Calculated properties

cubic Pd8N in No. 225
functional: DFT-r2SCAN
density: 11.23 g/cm³
cohesive energy: 4.04 eV/atom
states at Fermi level: 0.968 per eV per atom

orthorhombic La3AlC3 in No. 51, (210)-oriented surface
functional: r2SCAN+D4
surface energy: 0.88 J/m²

BaSrTi2O6 in P4/mmm, (001) surface
functional: DFT-r2SCAN
remark: with the H2O split
adsorption energy of H2O on a metal or metalloid ion: -1.04 eV
adsorption energy of H2O on a metal or metalloid ion less that of NH3: 0.02 eV

Pt4Si in Cmmm
functional: DFT-r2SCAN
formation energy: -0.47 eV per atom